Computed values

Task: estimate the PET-MAD-S 1.6 (machine-learned potential) result for Mg3P2O8 (Cmce, No. 64) (+1% biaxial strain parallel to (001)).
Answer: energy relative to the unstrained cell 1.396 meV/atom and mean in-plane stress, positive in tension 2.198 GPa